DFT results

[PBEsol ΔSCF on r2SCAN+rVV10 geometries] pristine NiSi(010) in the Pnma setting with b as the smallest lattice parameter, surface Ni atom (bonded to 4 Si, and to 2 C of the adsorbate; 0.2 Å above the adsorbate-free surface's top heavy atom) beside intact adsorbed acetylacetone (enol), areal coverage of 0.89 per square nanometer (remark: its lab check passed, but had no case like this; the thin slab distorts; the surface is metastable, as it has a lower form): core-level Ni 2p3/2 binding-energy shift (relative to the substrate's own line) = -0.67 eV